crystal & space group & case & functional & DOS near E$_{F}$ (about ±0.2 eV) [states/eV per atom] & E$_{strain}$ [meV atom⁻¹] & average in-plane normal stress (+ tensile, − compressive) [GPa] \\
\hline
V$_{3}$Mo$_{5}$ & P4/mmm & biaxially strained by -1.5% in the (001) plane, cell otherwise fixed & SG4 & 0.550 & 12.64 & -9.651 \\